Simulation summary

Crystal; Space group; Theory; Result
TlSrAsS4; P21/m; r2SCAN+rVV10; "b-axis electron effective mass 0.54 m_e; electron effective mass at 5° from the c axis 0.71 m_e; conduction-band effective mass 5° off the bc-plane normal 1.1 m_e"
VS2I2; P-1; r2SCAN+rVV10; "conduction-band effective mass 14° off the bc-plane normal 4.1 m_e; conduction-band effective mass at 17° to the b direction 8.7 m_e; me* at 16° from [011] 12 m_e"
orthorhombic As3Ca4; Pbam, no. 55; r2SCAN+rVV10; "effective electron mass in the c direction 0.21 m_e; a-axis electron effective mass 4.6 m_e; b-axis electron effective mass 5.2 m_e"
orthorhombic AcCe2O8U; Pmmm, no. 47; r2SCAN+U; "b-axis electron effective mass 8.4 m_e; a-axis electron effective mass 11 m_e; effective electron mass in the c direction 12 m_e"
monoclinic B2NaO5Sc; P21/c, no. 14; r²SCAN; "electron effective mass at 4° from the c axis 7.9 m_e; b-axis electron effective mass 10 m_e; conduction-band effective mass 4° off the bc-plane normal 13 m_e"
trigonal Cr3I7Te; P3m1, no. 156; r2SCAN+U+rVV10; "me* in the ab plane 0.71 m_e; effective electron mass in the c direction 1.1 m_e"
tetragonal GeHgSe4Tl2; I-42m, no. 121; r2SCAN+rVV10; "me* in the ab plane 0.28 m_e; effective electron mass in the c direction 0.25 m_e"
monoclinic C9H14N2O2; P21, no. 4; r2SCAN+rVV10; "b-axis electron effective mass 2.8 m_e; conduction-band effective mass at 7° from the a axis 3.2 m_e; electron effective mass at 7° from the normal to the ab plane 11 m_e"
orthorhombic Na4SnTe4; P212121, no. 19; r2SCAN+rVV10; "b-axis electron effective mass 0.76 m_e; a-axis electron effective mass 1.1 m_e; effective electron mass in the c direction 1.3 m_e"
InOCl; Pmmn; r2SCAN+rVV10; "a-axis electron effective mass 0.30 m_e; b-axis electron effective mass 0.34 m_e; effective electron mass in the c direction 0.43 m_e"
rhombohedral F8K3Na3Ni; R-3m, no. 166; r2SCAN+U; "me* in the ab plane 5.3 m_e; effective electron mass in the c direction 5.7 m_e"
TaO2; I41/a; r²SCAN; "me* in the ab plane 0.54 m_e; effective electron mass in the c direction 1.3 m_e"
orthorhombic Ra2Sb2Zn; Ibam, no. 72; r2SCAN+rVV10; "effective electron mass in the c direction 0.32 m_e; a-axis electron effective mass 0.74 m_e; b-axis electron effective mass 1.1 m_e"
monoclinic trititanium pentoxide (Ti3O5); C2/m, no. 12; r2SCAN+U; "b-axis electron effective mass 1.4 m_e; electron effective mass at 29° from the normal to the ab plane 2.8 m_e; conduction-band effective mass at 29° from the a axis 12 m_e"
triclinic F8Hg2RbSc; P-1, no. 2; r²SCAN; "me* at 10° from [11−1] 0.61 m_e; me* at 13° from [1−10] 0.80 m_e; me* at 23° from [111] 0.85 m_e"
tetragonal Cl4HgLi2; P-42m, no. 111; r2SCAN+rVV10; "me* in the ab plane 0.46 m_e; effective electron mass in the c direction 0.45 m_e"
tetragonal CrGeMnO6; P42nm, no. 102; r2SCAN+U; me* in the ab plane 15 m_e
triclinic CsC4O3N2H4I; P-1, no. 2; r²SCAN; "electron effective mass at 3° from the c axis 15 m_e; electron effective mass m* along a direction tilted 3° from the reciprocal axis b* 20 m_e"
BaCrSn2Cl8; P-1; r2SCAN+U+rVV10; me* along [1−10] 1.3 m_e
tetragonal AuBr6K2Mn; I4/m, no. 87; r2SCAN+U+rVV10; "me* in the ab plane 0.42 m_e; effective electron mass in the c direction 40 m_e"
BaCuSi2O6; I4/mmm; r²SCAN; me* in the ab plane 44 m_e
orthorhombic MgO5Zr2; Cmcm, no. 63; r²SCAN; "a-axis electron effective mass 0.80 m_e; b-axis electron effective mass 3.6 m_e; effective electron mass in the c direction 4.0 m_e"
triclinic C16H26N2S2; P-1, no. 2; r2SCAN+rVV10; "electron effective mass m* along a direction tilted 14° from the reciprocal axis b* 2.0 m_e; conduction-band effective mass at 16° from the a axis 7.2 m_e; electron effective mass at 12° from the normal to the ab plane 18 m_e"
K3Na2GaBr6; C2/m; r2SCAN+rVV10; "b-axis electron effective mass 0.40 m_e; electron effective mass at 3° from the normal to the ab plane 1.1 m_e; conduction-band effective mass at 3° from the a axis 4.7 m_e"